Simulation summary

DFT (PBE) run on stannic oxide (SnO2) (I-42d), (110) face, t_film = 10.3 Å finished: surface energy σ = 0.44 J m-2
optB88-vdW run on TaNbC2(110) surface (P4/mmm), t_film = 6.7 Å (remark: doubtful: it includes the strain energy of another functional's geometry) finished: surface energy σ = 1.84 J m-2
DFT (PBE) run on hafnium dioxide (HfO2) (Pca21), (100) face, t_film = 13.2 Å finished: surface energy σ = 1.14 J m-2
BLYP run on V2MnFe(110) surface (P4/mmm), t_film = 4.0 Å (remark: doubtful: it includes the strain energy of another functional's geometry) finished: surface energy σ = 2.15 J m-2
optB86b-vdW run on L12 TiZn3(111) surface (Pm-3m), t_film = 8.9 Å (remark: doubtful: it includes the strain energy of another functional's geometry) finished: surface energy σ = 1.65 J m-2
DFT (PBEsol) run on MnFe3(11-20) surface (R-3m), t_film = 3.6 Å (remark: doubtful) finished: surface energy σ = 3.55 J m-2
vdW-DF-C09 run on Li6SbAs(10-10) surface (R-3m), t_film = 6.5 Å (remark: doubtful: it includes the strain energy of another functional's geometry) finished: surface energy σ = 0.95 J m-2
DFT (PBEsol) run on MnP-type nickel monosilicide(001) surface, t_film = 5.6 Å (remark: doubtful: it includes the strain energy of another functional's geometry) finished: surface energy σ = 2.14 J m-2
SevenNet-l3i5 (machine-learned potential) run on alpha-manganese monosulfide(001) surface, t_film = 20.4 Å (remark: not the ground state) finished: surface energy σ = 0.22 J m-2
PET-OMat-S+D3(BJ) (machine-learned potential) run on orthorhombic zinc monoantimonide(010) surface (Pbca), t_film = 11.5 Å finished: surface energy σ = 0.60 J m-2
DFT (PBE) run on Li3Au(110) surface (Fm-3m), t_film = 6.6 Å (remark: doubtful: it includes the strain energy of another functional's geometry) finished: surface energy σ = 0.67 J m-2
DFT (PBEsol) run on Hf3SiO8(010) surface (Cmmm), t_film = 9.9 Å finished: surface energy σ = 1.13 J m-2